Calculated properties

Compound; Symmetry; Theory; Lowest Γ-point phonon frequency excluding acoustic modes (imaginary reported as negative) [cm^-1]
Ni₂SbAsO₈; #44; DFT-PBEsol; 71.79
intermetallic RhCo₂Ni; #25; MACE-MPA-0 (machine-learned potential); 113.9
intermetallic Co₃Au₇; #12; EAM (force field); 42.38
B₆P₂AsSb₃; #156; DFT-PBEsol; 62.63